rhombohedral Zn2BiTlCl8 (space group #148) was studied in r2SCAN+rVV10 shifted to the HSE06 gap, where its direct absorption onset at α = 1 μm⁻¹ equals 4.56 eV, its calculated onset energy in excess of the band gap E_g equals 0.12 eV, its direct absorption onset at α = 10 μm⁻¹ equals 4.80 eV, its α at 589 nm (direct transitions only) equals 0.00 per μm and its ideal solar cell efficiency η (thickness L = 0.5 μm, direct absorption) equals 0.0 %. monoclinic C6H8Cl2N2Pt (space group #13) was studied in r2SCAN+rVV10 shifted to the HSE06 gap, where its direct absorption onset at α = 1 μm⁻¹ equals 3.58 eV, its calculated onset energy in excess of the band gap E_g equals 0.65 eV, its direct absorption onset at α = 10 μm⁻¹ equals 4.97 eV, its α at 589 nm (direct transitions only) equals 0.00 per μm and its ideal solar cell efficiency η (thickness L = 0.5 μm, direct absorption) equals 1.0 %. orthorhombic LiNa2KBr4 (space group #63) was studied in r2SCAN+rVV10 shifted to the HSE06 gap, where its direct absorption onset at α = 1 μm⁻¹ equals 5.59 eV, its calculated onset energy in excess of the band gap E_g equals 0.09 eV, its direct absorption onset at α = 10 μm⁻¹ equals 6.39 eV, its α at 589 nm (direct transitions only) equals 0.00 per μm and its ideal solar cell efficiency η (thickness L = 0.5 μm, direct absorption) equals 0.0 %. Within r2SCAN+U shifted to the HSE06 gap, monoclinic Na2Mn(SeO4)2·2H2O (space group #14) is found to have a direct absorption onset at α = 1 μm⁻¹ of 4.89 eV, a calculated onset energy in excess of the band gap E_g of 0.80 eV, a direct absorption onset at α = 10 μm⁻¹ of 5.47 eV, an α at 589 nm (direct transitions only) of 0.00 per μm and an ideal solar cell efficiency η (thickness L = 0.5 μm, direct absorption) of 0.0 %. Within r2SCAN+rVV10 shifted to the HSE06 gap, orthorhombic ZrAg2Fr2Se4 (space group #21) is found to have a direct absorption onset at α = 1 μm⁻¹ of 3.09 eV, a calculated onset energy in excess of the band gap E_g of 0.46 eV, a direct absorption onset at α = 10 μm⁻¹ of 3.41 eV, an α at 589 nm (direct transitions only) of 0.00 per μm and an ideal solar cell efficiency η (thickness L = 0.5 μm, direct absorption) of 3.2 %. Within r2SCAN+rVV10 shifted to the HSE06 gap, orthorhombic MoCuTeO6 (space group #18) is found to have a direct absorption onset at α = 1 μm⁻¹ of 3.62 eV, a calculated onset energy in excess of the band gap E_g of 0.11 eV, a direct absorption onset at α = 10 μm⁻¹ of 3.85 eV, an α at 589 nm (direct transitions only) of 0.00 per μm and an ideal solar cell efficiency η (thickness L = 0.5 μm, direct absorption) of 0.8 %. rhombohedral PtO2 (space group #166) was studied in r2SCAN+rVV10 shifted to the HSE06 gap, where its direct absorption onset at α = 1 μm⁻¹ equals 3.62 eV, its calculated onset energy in excess of the band gap E_g equals 0.49 eV, its direct absorption onset at α = 10 μm⁻¹ equals 3.98 eV, its α at 589 nm (direct transitions only) equals 0.00 per μm and its ideal solar cell efficiency η (thickness L = 0.5 μm, direct absorption) equals 0.7 %. monoclinic C13H14N2O2S (space group #4) was studied in r2SCAN+rVV10 shifted to the HSE06 gap, where its direct absorption onset at α = 1 μm⁻¹ equals 4.23 eV, its calculated onset energy in excess of the band gap E_g equals 0.05 eV, its direct absorption onset at α = 10 μm⁻¹ equals 4.32 eV, its α at 589 nm (direct transitions only) equals 0.00 per μm and its ideal solar cell efficiency η (thickness L = 0.5 μm, direct absorption) equals 0.0 %. triclinic C14H12Br4 (space group #2) was studied in r2SCAN+rVV10 shifted to the HSE06 gap, where its direct absorption onset at α = 1 μm⁻¹ equals 3.45 eV, its calculated onset energy in excess of the band gap E_g equals 0.31 eV, its direct absorption onset at α = 10 μm⁻¹ equals 3.51 eV, its α at 589 nm (direct transitions only) equals 0.00 per μm and its ideal solar cell efficiency η (thickness L = 0.5 μm, direct absorption) equals 1.3 %. monoclinic Mn2ZnCuBa2F14 (space group #15) was studied in r2SCAN+U shifted to the HSE06 gap, where its direct absorption onset at α = 1 μm⁻¹ equals 3.74 eV, its calculated onset energy in excess of the band gap E_g equals 0.01 eV, its direct absorption onset at α = 10 μm⁻¹ equals 4.25 eV, its α at 589 nm (direct transitions only) equals 0.00 per μm and its ideal solar cell efficiency η (thickness L = 0.5 μm, direct absorption) equals 0.4 %. Within r2SCAN+rVV10 shifted to the HSE06 gap, rhombohedral NpSc3Rb3S8 (space group #166) is found to have a direct absorption onset at α = 1 μm⁻¹ of 3.43 eV, a calculated onset energy in excess of the band gap E_g of 0.61 eV, a direct absorption onset at α = 10 μm⁻¹ of 4.15 eV, an α at 589 nm (direct transitions only) of 0.00 per μm and an ideal solar cell efficiency η (thickness L = 0.5 μm, direct absorption) of 1.5 %. CuFe2O4 (space group P4122) was studied in r2SCAN+U shifted to the HSE06 gap, where its direct absorption onset at α = 1 μm⁻¹ equals 3.46 eV, its calculated onset energy in excess of the band gap E_g equals 0.51 eV, its direct absorption onset at α = 10 μm⁻¹ equals 4.50 eV, its α at 589 nm (direct transitions only) equals 0.00 per μm and its ideal solar cell efficiency η (thickness L = 0.5 μm, direct absorption) equals 1.3 %. orthorhombic MnSrO2I (space group #63) was studied in r2SCAN+U shifted to the HSE06 gap, where its direct absorption onset at α = 1 μm⁻¹ equals 4.22 eV, its calculated onset energy in excess of the band gap E_g equals 0.65 eV, its direct absorption onset at α = 10 μm⁻¹ equals 4.95 eV, its α at 589 nm (direct transitions only) equals 0.00 per μm and its ideal solar cell efficiency η (thickness L = 0.5 μm, direct absorption) equals 0.4 %. Within r2SCAN shifted to the HSE06 gap, InNb3(PO4)6 (space group R3) is found to have a direct absorption onset at α = 1 μm⁻¹ of 4.64 eV, a calculated onset energy in excess of the band gap E_g of 0.03 eV, a direct absorption onset at α = 10 μm⁻¹ of 4.74 eV, an α at 589 nm (direct transitions only) of 0.00 per μm and an ideal solar cell efficiency η (thickness L = 0.5 μm, direct absorption) of 0.0 %. Within r2SCAN shifted to the HSE06 gap, tetragonal Cu2Te2O5Br2 (space group #81) is found to have a direct absorption onset at α = 1 μm⁻¹ of 2.93 eV, a calculated onset energy in excess of the band gap E_g of 0.12 eV, a direct absorption onset at α = 10 μm⁻¹ of 3.10 eV, an α at 589 nm (direct transitions only) of 0.00 per μm and an ideal solar cell efficiency η (thickness L = 0.5 μm, direct absorption) of 5.3 %. Within r2SCAN+U shifted to the HSE06 gap, tetragonal Mn4Y8Ba5O21 (space group #87) is found to have a direct absorption onset at α = 1 μm⁻¹ of 4.13 eV, a calculated onset energy in excess of the band gap E_g of 0.81 eV, a direct absorption onset at α = 10 μm⁻¹ of 5.50 eV, an α at 589 nm (direct transitions only) of 0.00 per μm and an ideal solar cell efficiency η (thickness L = 0.5 μm, direct absorption) of 0.4 %. tetragonal Li2Na3I3Br2 (space group #139) was studied in r2SCAN+rVV10 shifted to the HSE06 gap, where its direct absorption onset at α = 1 μm⁻¹ equals 4.76 eV, its calculated onset energy in excess of the band gap E_g equals 0.04 eV, its direct absorption onset at α = 10 μm⁻¹ equals 5.79 eV, its α at 589 nm (direct transitions only) equals 0.00 per μm and its ideal solar cell efficiency η (thickness L = 0.5 μm, direct absorption) equals 0.0 %. triclinic BiK3O4 (space group #2) was studied in r2SCAN shifted to the HSE06 gap, where its direct absorption onset at α = 1 μm⁻¹ equals 3.13 eV, its calculated onset energy in excess of the band gap E_g equals 0.21 eV, its direct absorption onset at α = 10 μm⁻¹ equals 3.70 eV, its α at 589 nm (direct transitions only) equals 0.00 per μm and its ideal solar cell efficiency η (thickness L = 0.5 μm, direct absorption) equals 3.7 %. monoclinic CeLaK2O4 (space group #10) was studied in r2SCAN+U shifted to the HSE06 gap, where its direct absorption onset at α = 1 μm⁻¹ equals 2.96 eV, its calculated onset energy in excess of the band gap E_g equals 0.17 eV, its direct absorption onset at α = 10 μm⁻¹ equals 6.09 eV, its α at 589 nm (direct transitions only) equals 0.00 per μm and its ideal solar cell efficiency η (thickness L = 0.5 μm, direct absorption) equals 4.8 %. rhombohedral RbUB2O6 (space group #148) was studied in r2SCAN+U shifted to the HSE06 gap, where its direct absorption onset at α = 1 μm⁻¹ equals 4.84 eV, its calculated onset energy in excess of the band gap E_g equals 0.81 eV, its direct absorption onset at α = 10 μm⁻¹ equals 4.98 eV, its α at 589 nm (direct transitions only) equals 0.00 per μm and its ideal solar cell efficiency η (thickness L = 0.5 μm, direct absorption) equals 0.0 %. AcH2Br (space group P-3m1) was studied in r2SCAN+rVV10 shifted to the HSE06 gap, where its direct absorption onset at α = 1 μm⁻¹ equals 4.31 eV, its calculated onset energy in excess of the band gap E_g equals 0.61 eV, its direct absorption onset at α = 10 μm⁻¹ equals 4.34 eV, its α at 589 nm (direct transitions only) equals 0.00 per μm and its ideal solar cell efficiency η (thickness L = 0.5 μm, direct absorption) equals 0.0 %. Within r2SCAN+rVV10 shifted to the HSE06 gap, orthorhombic C3H5N3O2 (space group #33) is found to have a direct absorption onset at α = 1 μm⁻¹ of 6.05 eV, a calculated onset energy in excess of the band gap E_g of 0.21 eV, a direct absorption onset at α = 10 μm⁻¹ of 6.07 eV, an α at 589 nm (direct transitions only) of 0.00 per μm and an ideal solar cell efficiency η (thickness L = 0.5 μm, direct absorption) of 0.0 %. Within r2SCAN shifted to the HSE06 gap, triclinic ReAcO4F2 (space group #1) is found to have a direct absorption onset at α = 1 μm⁻¹ of 5.83 eV, a calculated onset energy in excess of the band gap E_g of 0.05 eV, a direct absorption onset at α = 10 μm⁻¹ of 5.92 eV, an α at 589 nm (direct transitions only) of 0.00 per μm and an ideal solar cell efficiency η (thickness L = 0.5 μm, direct absorption) of 0.0 %. tetragonal C20H20CuF6N4P (space group #82) was studied in r2SCAN+rVV10 shifted to the HSE06 gap, where its direct absorption onset at α = 1 μm⁻¹ equals 3.32 eV, its calculated onset energy in excess of the band gap E_g equals 0.04 eV, its direct absorption onset at α = 10 μm⁻¹ equals 3.39 eV, its α at 589 nm (direct transitions only) equals 0.00 per μm and its ideal solar cell efficiency η (thickness L = 0.5 μm, direct absorption) equals 2.1 %. CsLiCaCl4 (space group P21/m) was studied in r2SCAN+rVV10 shifted to the HSE06 gap, where its direct absorption onset at α = 1 μm⁻¹ equals 6.65 eV, its calculated onset energy in excess of the band gap E_g equals 0.15 eV, its direct absorption onset at α = 10 μm⁻¹ equals 7.34 eV, its α at 589 nm (direct transitions only) equals 0.00 per μm and its ideal solar cell efficiency η (thickness L = 0.5 μm, direct absorption) equals 0.0 %. Within r2SCAN+rVV10 shifted to the HSE06 gap, tetragonal PbRbCsCl4 (space group #107) is found to have a direct absorption onset at α = 1 μm⁻¹ of 3.35 eV, a calculated onset energy in excess of the band gap E_g of 0.00 eV, a direct absorption onset at α = 10 μm⁻¹ of 3.89 eV, an α at 589 nm (direct transitions only) of 0.00 per μm and an ideal solar cell efficiency η (thickness L = 0.5 μm, direct absorption) of 2.0 %. Within r2SCAN shifted to the HSE06 gap, Lu2Ti2O7 (space group C2/m) is found to have a direct absorption onset at α = 1 μm⁻¹ of 5.60 eV, a calculated onset energy in excess of the band gap E_g of 0.04 eV, a direct absorption onset at α = 10 μm⁻¹ of 5.70 eV, an α at 589 nm (direct transitions only) of 0.00 per μm and an ideal solar cell efficiency η (thickness L = 0.5 μm, direct absorption) of 0.0 %. Within r2SCAN shifted to the HSE06 gap, tetragonal Gd4Na5Si4O16F (space group #82) is found to have a direct absorption onset at α = 1 μm⁻¹ of 6.57 eV, a calculated onset energy in excess of the band gap E_g of 0.06 eV, a direct absorption onset at α = 10 μm⁻¹ of 6.86 eV, an α at 589 nm (direct transitions only) of 0.00 per μm and an ideal solar cell efficiency η (thickness L = 0.5 μm, direct absorption) of 0.0 %. monoclinic PaLi2F7 (space group #15) was studied in r2SCAN shifted to the HSE06 gap + spin-orbit coupling, where its direct absorption onset at α = 1 μm⁻¹ equals 6.11 eV, its calculated onset energy in excess of the band gap E_g equals 0.00 eV, its direct absorption onset at α = 10 μm⁻¹ equals 6.30 eV, its α at 589 nm (direct transitions only) equals 0.00 per μm and its ideal solar cell efficiency η (thickness L = 0.5 μm, direct absorption) equals 0.0 %. trigonal Zn2BaF6 (space group #162) was studied in r2SCAN shifted to the HSE06 gap, where its direct absorption onset at α = 1 μm⁻¹ equals 8.04 eV, its calculated onset energy in excess of the band gap E_g equals 0.92 eV, its direct absorption onset at α = 10 μm⁻¹ equals 8.87 eV, its α at 589 nm (direct transitions only) equals 0.00 per μm and its ideal solar cell efficiency η (thickness L = 0.5 μm, direct absorption) equals 0.0 %. Within r2SCAN shifted to the HSE06 gap, monoclinic Ba3Sc2P4O16 (space group #14) is found to have a direct absorption onset at α = 1 μm⁻¹ of 6.88 eV, a calculated onset energy in excess of the band gap E_g of 0.07 eV, a direct absorption onset at α = 10 μm⁻¹ of 7.03 eV, an α at 589 nm (direct transitions only) of 0.00 per μm and an ideal solar cell efficiency η (thickness L = 0.5 μm, direct absorption) of 0.0 %. triclinic MnSO4 (space group #2) was studied in r2SCAN+U shifted to the HSE06 gap, where its direct absorption onset at α = 1 μm⁻¹ equals 5.53 eV, its calculated onset energy in excess of the band gap E_g equals 1.13 eV, its direct absorption onset at α = 10 μm⁻¹ equals 6.60 eV, its α at 589 nm (direct transitions only) equals 0.00 per μm and its ideal solar cell efficiency η (thickness L = 0.5 μm, direct absorption) equals 0.0 %.